DFT results

* Ir2PtNi in Cmcm: GGA-PBEsol (remark: without LO-TO splitting) highest phonon wavenumber at q = 0 (without LO–TO splitting) 219 cm^-1
* La4Ni3PtO10 in P-1, -1% biaxial strain in the (001) plane: HSE06 hybrid DFT maximum distance from Ni to its first-shell neighbors 2.164 angstrom, strain perpendicular to the (001) plane 1.046 %
* Sn4PbO9 in C2: MACE-MPA-0 (machine-learned potential) (remark: doubtful: the cell is unstable against strain in DFT) K_0 75 GPa
* Al4InRh5 in P4/mmm: BEEF-vdW (remark: doubtful: it includes the strain energy of another functional's geometry) formation energy from the elements -0.94 eV atom⁻¹
* Ga2Cr2Lu in I4/mmm: GGA-PBEsol ρ_calc 8.628 g/cm³, mean distance to the closest neighbouring atom 2.566 angstrom, unit-cell edge length a 3.717 angstrom, lattice parameter c 11.66 angstrom, mean bond length between the Lu site and its 8 nearest neighbours 2.900 angstrom
* C5H5BO4 in P21/c, +2.4% biaxial strain in the (001) plane, other dimensions held: r2SCAN+D3(BJ)-ATM calculated lowest direct bandgap 2.822 eV
* Bi2OS2 in P4/nmm: MACE-MPA-0+D3(BJ) (machine-learned potential) V/N 21.5 Å3/atom
* RhBaAsO6 in P-31c: GGA-PBEsol calculated E_g 0.00 eV